Computed values

| Crystal | Symmetry | Method | Result |
|---|---|---|---|
| Rb$_{2}$TlCrBr$_{6}$ | #14 | r2SCAN+U+rVV10 | calculated lowest direct bandgap 1.91 eV; calculated band gap in the presence of spin-orbit coupling 1.80 eV |
| PdCuAl$_{3}$ | #36 | DFT (r2SCAN) | reflectivity (450 nm) 64 %; reflectivity (550 nm) 64 %; reflectivity (633 nm) 63 %; reflectivity (650 nm) 62 % |